Simulation summary

## PbCr3(BO3)4 [R32, #155]
r²SCAN+U results
B 2p PDOS per atom integrated over occupied states: 1.0
E_F-referenced center of mass of the occupied B 2p partial DOS: -5.50 eV
O 2p PDOS per atom integrated over occupied states: 4.9
E_F-referenced center of mass of the occupied O 2p partial DOS: -3.89 eV

## Mg2InN [Cmcm, #63]
r2SCAN results
In 5s PDOS per atom integrated over occupied states: 1.3
E_F-referenced center of mass of the occupied In 5s partial DOS: -5.58 eV
In 5p PDOS per atom integrated over occupied states: 2.4
E_F-referenced center of mass of the occupied In 5p partial DOS: -2.89 eV
N 2p PDOS per atom integrated over occupied states: 5.0
E_F-referenced center of mass of the occupied N 2p partial DOS: -3.22 eV

## Sr5In2Al3Sn [P-6m2, #187]
r2SCAN results
Sn 5s PDOS per atom integrated over occupied states: 1.7
E_F-referenced center of mass of the occupied Sn 5s partial DOS: -6.62 eV
Sn 5p PDOS per atom integrated over occupied states: 4.1
E_F-referenced center of mass of the occupied Sn 5p partial DOS: -1.16 eV

## C13H7Cl3O2 [P-1, #2]
r²SCAN+rVV10 results
Cl 3p PDOS per atom integrated over occupied states: 5.1
normalized first moment of the occupied Cl 3p projected density of states about the VBM: -2.92 eV

## Ca2Ir4InSn3 [P-4m2, #115]
r2SCAN results
Ir 5d PDOS per atom integrated over occupied states: 8.3
E_F-referenced center of mass of the occupied Ir 5d partial DOS: -2.46 eV
In 5s PDOS per atom integrated over occupied states: 1.2
E_F-referenced center of mass of the occupied In 5s partial DOS: -6.15 eV
In 5p PDOS per atom integrated over occupied states: 2.1
E_F-referenced center of mass of the occupied In 5p partial DOS: -3.79 eV

## Ba2MgPd4Ge3 [P-4m2, #115]
r2SCAN results
Ba 5p PDOS per atom integrated over occupied states: 6.0
E_F-referenced center of mass of the occupied Ba 5p partial DOS: -13.37 eV
Pd 4d PDOS per atom integrated over occupied states: 9.4
E_F-referenced center of mass of the occupied Pd 4d partial DOS: -3.27 eV
Ge 4s PDOS per atom integrated over occupied states: 1.6
E_F-referenced center of mass of the occupied Ge 4s partial DOS: -8.51 eV

## CeMgSn [Pnma, #62]
r2SCAN results
Ce 5d PDOS per atom integrated over occupied states: 2.3
E_F-referenced center of mass of the occupied Ce 5d partial DOS: -1.93 eV
Ce 4f PDOS per atom integrated over occupied states: 1.2
E_F-referenced center of mass of the occupied Ce 4f partial DOS: -0.59 eV
Sn 5s PDOS per atom integrated over occupied states: 1.5
E_F-referenced center of mass of the occupied Sn 5s partial DOS: -7.73 eV

## Hf2FeCo [Fm-3m, #225]
r2SCAN results
Hf 5d PDOS per atom integrated over occupied states: 3.1
E_F-referenced center of mass of the occupied Hf 5d partial DOS: -2.40 eV
Fe 3d PDOS per atom integrated over occupied states: 6.9
E_F-referenced center of mass of the occupied Fe 3d partial DOS: -1.53 eV
Co 3d PDOS per atom integrated over occupied states: 7.8
E_F-referenced center of mass of the occupied Co 3d partial DOS: -2.24 eV

## Ca6AgZn5 [Cmmm, #65]
r2SCAN results
Ag 4d PDOS per atom integrated over occupied states: 9.9
E_F-referenced center of mass of the occupied Ag 4d partial DOS: -4.94 eV
Zn 3d PDOS per atom integrated over occupied states: 10
E_F-referenced center of mass of the occupied Zn 3d partial DOS: -7.16 eV

## Na2Pd(SO4)2 [P-1]
r2SCAN results
Pd 4d PDOS per atom integrated over occupied states: 8.6
normalized first moment of the occupied Pd 4d projected density of states about the VBM: -1.30 eV
S 3p PDOS per atom integrated over occupied states: 1.2
normalized first moment of the occupied S 3p projected density of states about the VBM: -7.09 eV
O 2p PDOS per atom integrated over occupied states: 4.9
normalized first moment of the occupied O 2p projected density of states about the VBM: -3.93 eV

## MgMnO(AsO4) [P2_12_12_1, #19]
r²SCAN+U results
O 2p PDOS per atom integrated over occupied states: 5.1
normalized first moment of the occupied O 2p projected density of states about the VBM: -3.53 eV

## C6H6BNO4 [P2_1/c, #14]
r²SCAN+rVV10 results
O 2p PDOS per atom integrated over occupied states: 4.7
normalized first moment of the occupied O 2p projected density of states about the VBM: -3.47 eV
N 2p PDOS per atom integrated over occupied states: 2.0
normalized first moment of the occupied N 2p projected density of states about the VBM: -7.63 eV

## ZnInF3 [Cmcm]
r²SCAN+rVV10 results
Zn 3d PDOS per atom integrated over occupied states: 10
normalized first moment of the occupied Zn 3d projected density of states about the VBM: -6.09 eV
In 5s PDOS per atom integrated over occupied states: 1.4
normalized first moment of the occupied In 5s projected density of states about the VBM: -3.55 eV
In 5p PDOS per atom integrated over occupied states: 0.8
normalized first moment of the occupied In 5p projected density of states about the VBM: -4.13 eV

## Sr2Ag2Au4Al [I4/mmm, #139]
r2SCAN results
Ag 4d PDOS per atom integrated over occupied states: 9.9
E_F-referenced center of mass of the occupied Ag 4d partial DOS: -5.06 eV
Au 5d PDOS per atom integrated over occupied states: 9.8
E_F-referenced center of mass of the occupied Au 5d partial DOS: -4.68 eV
Al 3p PDOS per atom integrated over occupied states: 2.7
E_F-referenced center of mass of the occupied Al 3p partial DOS: -3.25 eV

## CuZn2Cl6 [C2/c, #15]
r²SCAN+U+rVV10 results
Cu 3d PDOS per atom integrated over occupied states: 9.3
normalized first moment of the occupied Cu 3d projected density of states about the VBM: -3.36 eV
Zn 3d PDOS per atom integrated over occupied states: 10
normalized first moment of the occupied Zn 3d projected density of states about the VBM: -5.16 eV
Cl 3p PDOS per atom integrated over occupied states: 5.6
normalized first moment of the occupied Cl 3p projected density of states about the VBM: -1.79 eV

## Fr2NaTlI6 [Fm-3m]
r²SCAN+rVV10 results
Tl 6s PDOS per atom integrated over occupied states: 1.3
normalized first moment of the occupied Tl 6s projected density of states about the VBM: -6.01 eV
Tl 6p PDOS per atom integrated over occupied states: 1.6
I 5p PDOS per atom integrated over occupied states: 5.5
normalized first moment of the occupied I 5p projected density of states about the VBM: -1.09 eV

## ZrNb2AlB8 [P6/mmm, #191]
r2SCAN results
B 2p PDOS per atom integrated over occupied states: 2.6
E_F-referenced center of mass of the occupied B 2p partial DOS: -5.75 eV

## MgTeO3 [Pnma, #62]
r2SCAN results
Te 5s PDOS per atom integrated over occupied states: 1.3
normalized first moment of the occupied Te 5s projected density of states about the VBM: -7.95 eV
Te 5p PDOS per atom integrated over occupied states: 1.9
normalized first moment of the occupied Te 5p projected density of states about the VBM: -3.94 eV
O 2p PDOS per atom integrated over occupied states: 5.1
normalized first moment of the occupied O 2p projected density of states about the VBM: -2.35 eV

## YbCr2Al20 [Fd-3m]
r2SCAN results
Al 3p PDOS per atom integrated over occupied states: 2.1
E_F-referenced center of mass of the occupied Al 3p partial DOS: -4.39 eV

## CeAm2TaO6 [P21/c]
r²SCAN+U results
Ce 5d PDOS per atom integrated over occupied states: 1.2
normalized first moment of the occupied Ce 5d projected density of states about the VBM: -5.59 eV
Ce 4f PDOS per atom integrated over occupied states: 1.2
normalized first moment of the occupied Ce 4f projected density of states about the VBM: -0.88 eV
Am 6d PDOS per atom integrated over occupied states: 0.9
normalized first moment of the occupied Am 6d projected density of states about the VBM: -5.56 eV

## Rh2NbGe [I4/mmm, #139]
r2SCAN results
Ge 4p PDOS per atom integrated over occupied states: 2.9
E_F-referenced center of mass of the occupied Ge 4p partial DOS: -4.40 eV

## Fe14ZnAl [P4/mmm, #123]
r2SCAN results
Fe 3d PDOS per atom integrated over occupied states: 6.8
E_F-referenced center of mass of the occupied Fe 3d partial DOS: -2.40 eV
Zn 3d PDOS per atom integrated over occupied states: 9.9
E_F-referenced center of mass of the occupied Zn 3d partial DOS: -7.39 eV
Al 3p PDOS per atom integrated over occupied states: 2.8
E_F-referenced center of mass of the occupied Al 3p partial DOS: -3.66 eV

## Nd3MnGaS7 [P63]
r2SCAN results
Nd 5d PDOS per atom integrated over occupied states: 1.8
Mn 3d PDOS per atom integrated over occupied states: 5.3
normalized first moment of the occupied Mn 3d projected density of states about the VBM: -2.68 eV
Ga 4s PDOS per atom integrated over occupied states: 0.9
normalized first moment of the occupied Ga 4s projected density of states about the VBM: -8.09 eV
Ga 4p PDOS per atom integrated over occupied states: 1.7

## YbTaH7 [P2_1/m, #11]
r2SCAN results
H 1s PDOS per atom integrated over occupied states: 1.1
E_F-referenced center of mass of the occupied H 1s partial DOS: -5.27 eV

## C4H6ClN3Zn [P2_1/c, #14]
r²SCAN+rVV10 results
H 1s PDOS per atom integrated over occupied states: 0.6
normalized first moment of the occupied H 1s projected density of states about the VBM: -4.38 eV
Cl 3p PDOS per atom integrated over occupied states: 5.7
normalized first moment of the occupied Cl 3p projected density of states about the VBM: -0.76 eV

## CaAc2NpO6 [P2_1/c, #14]
r²SCAN+U results
Ac 6d PDOS per atom integrated over occupied states: 1.1
normalized first moment of the occupied Ac 6d projected density of states about the VBM: -3.45 eV
Ac 5f PDOS per atom integrated over occupied states: 0.4
normalized first moment of the occupied Ac 5f projected density of states about the VBM: -2.95 eV
Np 6d PDOS per atom integrated over occupied states: 1.4
normalized first moment of the occupied Np 6d projected density of states about the VBM: -3.83 eV

## Cu2AuSn [Ama2, #40]
r2SCAN results
Sn 5p PDOS per atom integrated over occupied states: 3.2
E_F-referenced center of mass of the occupied Sn 5p partial DOS: -3.91 eV

## Y2Pt4CuP3 [P-4m2, #115]
r2SCAN results
P 3p PDOS per atom integrated over occupied states: 3.7
E_F-referenced center of mass of the occupied P 3p partial DOS: -5.27 eV

## GaF3 [Cmcm, #63]
r2SCAN results
Ga 4s PDOS per atom integrated over occupied states: 0.4
normalized first moment of the occupied Ga 4s projected density of states about the VBM: -5.24 eV
Ga 4p PDOS per atom integrated over occupied states: 0.6
normalized first moment of the occupied Ga 4p projected density of states about the VBM: -2.96 eV
F 2p PDOS per atom integrated over occupied states: 5.6
normalized first moment of the occupied F 2p projected density of states about the VBM: -1.42 eV

## beta-LiVO(AsO4)
r²SCAN+U results
O 2p PDOS per atom integrated over occupied states: 5.0
normalized first moment of the occupied O 2p projected density of states about the VBM: -3.83 eV

## K2CePuO4 [P2/m, #10]
r²SCAN+U results
Pu 6d PDOS per atom integrated over occupied states: 1.2
normalized first moment of the occupied Pu 6d projected density of states about the VBM: -4.55 eV
Pu 5f PDOS per atom integrated over occupied states: 5.2
normalized first moment of the occupied Pu 5f projected density of states about the VBM: -1.19 eV
O 2p PDOS per atom integrated over occupied states: 4.9
normalized first moment of the occupied O 2p projected density of states about the VBM: -4.11 eV

## Co2VTe3 [P21/m]
r²SCAN+rVV10 results
Te 5p PDOS per atom integrated over occupied states: 4.3
E_F-referenced center of mass of the occupied Te 5p partial DOS: -3.57 eV